r²SCAN+rVV10 run on α-cristobalite SiO2(101) with 4.9 single silanols per nm², band of the torsion of OH bonded to Si (one mode per cell) at the reacting site after the step O-SiMe3* + HfCl4 → O-HfCl3* + SiMe3Cl (earlier: SiMe3(NMe2) binds at O-H and loses NMe2 as HNMe2), 1.6 nm² cell (remark: such values missed their lab check in r2SCAN+rVV10; the product may have lower forms) finished: ω_harm = 503 1/cm, harmonic frequency with H replaced by D = 365 1/cm
rev-vdW-DF2 run on parallel-aligned van der Waals bilayer of WSi2N4 with an AbBcBbA bottom layer and a BcCaCcB top layer, -2% in-plane biaxial strain, sites labeled bottom to top, uppercase for anions and lowercase for cations (remark: not checked against measurements) finished: interlayer distance between facing atomic planes = 3.000 angstrom, ΔV (top vacuum − bottom vacuum) = 110.6 mV, ω_shear (rigid layers) = 13.9 1/cm, layer-breathing mode (LBM) frequency for rigid layers = 27.1 1/cm, difference in mean electrostatic potential at the atomic sites (upper layer minus lower) = 107.7 mV
HSE06 ΔSCF on r²SCAN geometries run on amorphous phase of In-Ga-Zn-O with 3:2:1 cation stoichiometry, O atom (neighbours Ga at 1.83 Å (which has 4 O), In at 2.08 Å (5 O), In at 2.23 Å (6 O); 2.41 Å from the defect) at an O vacancy holding one H (charge -1; as H on metal; the missing O was bonded to 2 In and 2 Ga; nearest metals Ga at 1.7 Å, Ga at 1.9 Å, In at 2.9 Å, In at 3.4 Å and In at 3.4 Å) (remark: not checked against measurements; a learned potential made the glass; it may ionize in a larger cell; metals trap two of the electrons, and in HSE06 such forms are almost never as stable as charge +1; includes a lasting rearrangement of the glass; without the cell's charged background, about 0.2 eV higher per unit of positive charge) finished: O 1s core-level shift (CLS) from the mean O binding energy in the pristine film = 0.50 eV
PBEsol ΔSCF on r²SCAN+rVV10 geometries run on amorphous Si3N4 terminated with 4.3 F and 4.3 NH per nm², surface Si atom (bonded to 4 N, and to O of the adsorbate; 1.6 Å below the adsorbate-free surface's top heavy atom) beside intact adsorbed EtOH, adsorbed at a surface density of 0.86 × 10¹⁴ per cm² (remark: its lab check passed, but had no case like this; one small patch, and a learned potential made the glass; the surface is metastable, as it has a lower form) finished: Si 2p3/2 core-level binding energy (CLBE, from the surface's pre-adsorption vacuum level, aligned to one measured peak) = 106.97 eV, Si 2p3/2 chemical shift referenced to the substrate's own Si 2p3/2 line = 0.11 eV
HSE run on La,Mo-codoped polar orthorhombic Hf0.5Zr0.5O2 (Pca2₁) with 12.5% La and 6.25% Mo on the cation sites, zero stress, one Hf13Zr13La4Mo2O64 special quasirandom structure (SQS) (remark: not checked against measurements; the polar phase is strongly distorted) finished: computed Eg (counting any defect levels) = 3.43 eV
r²SCAN+rVV10 run on polar orthorhombic (Pca2_1) Hf0.5Zr0.5O2, La on 6.25% of cation sites, compensating O vacancies on 1.56% of O sites, uncompensated O vacancies on 1.56% of O sites, zero stress, one Hf15Zr15La2O62 special quasirandom structure (SQS) finished: mean interatomic distance from La to its bonded neighbors = 2.417 angstrom
DD-r²SCAN run on 3C-CSi (F-43m), platinum replacing silicon (Pt_{Si}), N↑ − N↓ equivalent to 1 μB at q = +1 and 2 μB at q = 0 (remark: the spin is unsure; such values missed their lab check) finished: FWHM at 0 K of the luminescence from hole capture by a centre of charge 0 = 0.34 eV
ωB97X-D3(BJ) run on gas-phase reaction Hf(N(CH3)2)3Cp + cyclo[CH2SiH2CH2SiH2] → Hf(CH2SiH2CH2SiH2(cyclo[CHCHCHCHCH]))(N(CH3)2)3, second reactant: a molecular model of a carbosilane ring of two Si; surface modeled: a low-k organosilicate (remark: another of the model's groups binds in the highest saddle, which may lie too low) finished: molar activation entropy from infinitely separated reactants along the singlet reaction path at 1 bar and 298 K = -196.2 J/(mol K), change in zero-point energy on going from the free reactants to the singlet transition state = 6.3 kJ mol⁻¹